With ωB97M-V//ωB97X-D3(BJ), we obtain for gaseous Mg(SiH3)2 (name: bis(silyl)magnesium) a Mg 3s AO contribution to the excess-electron MO (optimized anion) of 43 %, a Si 3p AO contribution to the excess-electron MO (optimized anion) of 16 %, a Si 3s AO contribution to the excess-electron MO (optimized anion) of 9 %, a H 1s AO contribution to the excess-electron MO (optimized anion) of 4 %, an added-electron orbital character not attributable to occupied free-atom shells (geometry-optimized anion) of 29 % and a r_rms (added-electron orbital, anion at its optimized geometry) of 2.7 angstrom.
Calculations on gaseous MgCpH (name: (cyclopentadienyl)hydridomagnesium) with ωB97M-V//ωB97X-D3(BJ) (remark: more diffuse functions might bind the anion more; the ion is at best metastable) yield a Mg 3s AO contribution to the excess-electron MO (optimized anion) of 36 %, a H 1s AO contribution to the excess-electron MO (optimized anion) of 11 %, an added-electron orbital character not attributable to occupied free-atom shells (geometry-optimized anion) of 48 % and a r_rms (added-electron orbital, anion at its optimized geometry) of 3.4 angstrom.
With ωB97M-V//ωB97X-D3(BJ), we obtain for gaseous MgH(OH) (name: hydrido(hydroxo)magnesium) a Mg 3s AO contribution to the excess-electron MO (optimized anion) of 40 %, a H 1s AO contribution to the excess-electron MO (optimized anion) of 13 %, an added-electron orbital character not attributable to occupied free-atom shells (geometry-optimized anion) of 43 % and a r_rms (added-electron orbital, anion at its optimized geometry) of 2.9 angstrom.
With ωB97M-V//ωB97X-D3(BJ), we obtain for gaseous Mg(EtCp) (name: (ethylcyclopentadienyl)magnesium) a Mg 3s AO contribution to the excess-electron MO (optimized anion) of 89 %, an added-electron orbital character not attributable to occupied free-atom shells (geometry-optimized anion) of 8 % and a r_rms (added-electron orbital, anion at its optimized geometry) of 2.3 angstrom.
Calculations on gaseous MgF(OH) (name: fluoro(hydroxo)magnesium) with ωB97M-V//ωB97X-D3(BJ) yield a Mg 3s AO contribution to the excess-electron MO (optimized anion) of 58 %, an O 2p AO contribution to the excess-electron MO (optimized anion) of 4 %, an added-electron orbital character not attributable to occupied free-atom shells (geometry-optimized anion) of 33 % and a r_rms (added-electron orbital, anion at its optimized geometry) of 2.7 angstrom.
Calculations on gaseous MgClBr (name: bromochloromagnesium) with ωB97M-V//ωB97X-D3(BJ) yield a Mg 3s AO contribution to the excess-electron MO (optimized anion) of 62 %, a Br 4p AO contribution to the excess-electron MO (optimized anion) of 8 %, a Cl 3p AO contribution to the excess-electron MO (optimized anion) of 6 %, an added-electron orbital character not attributable to occupied free-atom shells (geometry-optimized anion) of 21 % and a r_rms (added-electron orbital, anion at its optimized geometry) of 2.4 angstrom.
With ωB97M-V//ωB97X-D3(BJ), we obtain for gaseous MgH(NH2) (name: amidohydridomagnesium) (remark: the ion is at best metastable) a Mg 3s AO contribution to the excess-electron MO (optimized anion) of 40 %, a H 1s AO contribution to the excess-electron MO (optimized anion) of 13 %, an added-electron orbital character not attributable to occupied free-atom shells (geometry-optimized anion) of 44 % and a r_rms (added-electron orbital, anion at its optimized geometry) of 2.8 angstrom.
Calculations on gaseous MgF(NH2) (name: amidofluoromagnesium) with ωB97M-V//ωB97X-D3(BJ) yield a Mg 3s AO contribution to the excess-electron MO (optimized anion) of 56 %, an added-electron orbital character not attributable to occupied free-atom shells (geometry-optimized anion) of 34 % and a r_rms (added-electron orbital, anion at its optimized geometry) of 2.7 angstrom.
With ωB97M-V//ωB97X-D3(BJ), we obtain for gaseous MgMe(NH2) (name: amido(methyl)magnesium) (remark: the ion is at best metastable) a Mg 3s AO contribution to the excess-electron MO (optimized anion) of 44 %, a C 2p AO contribution to the excess-electron MO (optimized anion) of 6 %, an added-electron orbital character not attributable to occupied free-atom shells (geometry-optimized anion) of 42 % and a r_rms (added-electron orbital, anion at its optimized geometry) of 3.2 angstrom.
Calculations on gaseous MgCp(NHMe) (name: (cyclopentadienyl)(methylamido)magnesium) with ωB97M-V//ωB97X-D3(BJ) (remark: the ion is at best metastable) yield a Mg 3s AO contribution to the excess-electron MO (optimized anion) of 52 %, an added-electron orbital character not attributable to occupied free-atom shells (geometry-optimized anion) of 37 % and a r_rms (added-electron orbital, anion at its optimized geometry) of 3.0 angstrom.